Calculations on the (10-11) surface of Ca<sub>4</sub>Ga<sub>2</sub>Al intermetallic (space group R-3m) (8.7 Å thick layer) with WC (remark: doubtful: it includes the strain energy of another functional's geometry) yield a surface energy of 1.0 J/m2.

Calculations on the (110) surface of Au5Ag4Al (space group P4/mmm) (4.2 Å film) with r2SCAN+rVV10 (remark: doubtful: it includes the strain energy of another functional's geometry) yield a surface energy of 1.3 J/m2.

Calculations on the (11-20) surface of nickel bismuth telluride (NiBiTe) (space group P3m1) (16.0 Å thick layer) with r2SCAN yield a surface energy of 0.6 J/m2.

Calculations on the (010) surface of barium selenide (Ba<sub>2</sub>Se<sub>3</sub>) (space group Cmc2<sub>1</sub>) (8.8 Å thick layer) with MACE-MPA-0 (machine-learned potential) yield a surface energy of 0.3 J/m2.

Calculations on the (110) surface of Mn4FePtNi4 (space group P4/m) (4.7 Å film) with r2SCAN yield a surface energy of 2.0 J/m2.

With HSE06, we obtain for the (101) surface of Nb<sub>2</sub>Co<sub>2</sub>In intermetallic (space group P4/mbm) (7.0 Å thick layer) (remark: doubtful: it includes the strain energy of another functional's geometry) a surface energy of 2.2 J/m2.

With PBEsol, we obtain for the (001) surface of CuSn<sub>2</sub> intermetallic (space group Pnma) (17.6 Å thick layer) a surface energy of 0.5 J/m2.

With r2SCAN, we obtain for the (110) surface of V<sub>5</sub>RuFe<sub>4</sub> intermetallic (space group P4/mmm) (8.1 Å thick layer) (remark: doubtful) a surface energy of 2.5 J/m2.

Calculations on the (100) surface of SrIrCoSi2 (space group I-4m2) (6.0 Å film) with SevenNet-0 (machine-learned potential) yield a surface energy of 1.1 J/m2.

Calculations on the (101) surface of CaSc4Zn5 (space group P4/mmm) (9.9 Å film) with HISS (remark: doubtful: it includes the strain energy of another functional's geometry) yield a surface energy of 1.5 J/m2.

Calculations on a (010)-oriented Al<sub>5</sub>PAsSb<sub>3</sub> surface (space group Imm2) (6.3 Å thick layer) with PET-OMAD-S (machine-learned potential) yield a surface energy of 0.7 J/m2.

Calculations on the (10-10) surface of Al (aluminum) (space group R-3m) (10.7 Å thick layer) with vdW-DF-cx (remark: doubtful: it includes the strain energy of another functional's geometry) yield a surface energy of 1.2 J/m2. In experiments on Al (fcc, Fm-3m), the mean surface energy is 1.169 J/m² (polycrystal, ultrasonic measurement).

Calculations on a (101)-oriented scheelite calcium tungstate surface (9.5 Å thick layer) with HISS (remark: doubtful: it includes the strain energy of another functional's geometry) yield a surface energy of 0.6 J/m2.

Calculations on the (10-10) surface of IrCu<sub>3</sub> intermetallic (space group P6<sub>3</sub>/mmc) (4.5 Å thick layer) with r2SCAN+D3(BJ) yield a surface energy of 2.1 J/m2.

Calculations on the (001) surface of Mg<sub>4</sub>CuGa intermetallic (space group C2/c) (9.5 Å thick layer) with SevenNet-0 (machine-learned potential) yield a surface energy of 0.8 J/m2.

Calculations on the (010) surface of indium gallium selenide (InGaSe<sub>3</sub>) (space group Cc) (11.9 Å thick layer) with r2SCAN+D3(BJ)-ATM yield a surface energy of 0.4 J/m2.

With SevenNet-0 (machine-learned potential), we obtain for the (11-20) surface of Pd2NiAu (space group R-3m) (8.3 Å film) a surface energy of 1.3 J/m2.

With WC, we obtain for the (100) surface of Y<sub>8</sub>FeGa<sub>2</sub> intermetallic (space group C2/m) (8.5 Å thick layer) (remark: doubtful: it includes the strain energy of another functional's geometry) a surface energy of 1.3 J/m2.

Calculations on the (110) surface of HfV2WN2 (space group P4mm) (8.7 Å film) with r2SCAN yield a surface energy of 2.0 J/m2.

With optB86b-vdW, we obtain for the (11-20) surface of NbCu<sub>2</sub> intermetallic (space group P6/mmm) (4.2 Å thick layer) (remark: doubtful: it includes the strain energy of another functional's geometry) a surface energy of 2.2 J/m2.

With r2SCAN+rVV10, we obtain for the (010) surface of barium copper oxide (Ba<sub>2</sub>Cu<sub>3</sub>O<sub>5</sub>) (space group Immm) (3.9 Å thick layer) a surface energy of 0.9 J/m2.

Calculations on the (11-20) surface of RbLuO2 (space group P63/mmc) (5.1 Å film) with vdW-DF-C09 (remark: doubtful: it includes the strain energy of another functional's geometry) yield a surface energy of 1.4 J/m2.

With PBEsol, we obtain for the (101) surface of barium aluminum silicide (BaAl<sub>2</sub>Si<sub>2</sub>) (space group I4/mmm) (8.0 Å thick layer) a surface energy of 0.8 J/m2.

With PET-OMat-S (machine-learned potential), we obtain for the (11-20) surface of Fe<sub>3</sub>Co<sub>2</sub>Ni<sub>2</sub> intermetallic (space group R3m) (4.9 Å thick layer) a surface energy of 2.3 J/m2.

Calculations on the (110) surface of Ba<sub>2</sub>SrZn intermetallic (space group P4mm) (8.5 Å thick layer) with PBEsol yield a surface energy of 0.4 J/m2.

Calculations on the (100) surface of HfMn2P2 (space group I4/mmm) (3.8 Å film) with PET-OMat-S (machine-learned potential) yield a surface energy of 1.7 J/m2.

Calculations on a (100)-oriented Cs<sub>2</sub>MoOF<sub>5</sub> surface (space group I4mm) (6.4 Å thick layer) with PBEsol yield a surface energy of 0.1 J/m2.

Calculations on the (100) surface of YMnFeSi2 (space group I-4m2) (5.8 Å film) with r2SCAN (remark: doubtful: it includes the strain energy of another functional's geometry) yield a surface energy of 2.0 J/m2.

With r2SCAN, we obtain for a (010)-oriented Zr<sub>8</sub>N<sub>2</sub>O surface (space group C2/m) (7.6 Å thick layer) a surface energy of 2.1 J/m2.

With r2SCAN, we obtain for the (001) surface of Cs2HgF4 (space group I4/mmm) (21.4 Å film) a surface energy of 0.2 J/m2.

With HSE06, we obtain for the (100) surface of niobium chromium nitride (Nb<sub>4</sub>CrN<sub>5</sub>) (space group I4/m) (3.4 Å thick layer) (remark: doubtful: it includes the strain energy of another functional's geometry) a surface energy of 1.4 J/m2.

Calculations on a (010)-oriented Ge<sub>2</sub>Si<sub>2</sub>C surface (space group Cm) (7.2 Å thick layer) with PBEsol yield a surface energy of 1.3 J/m2.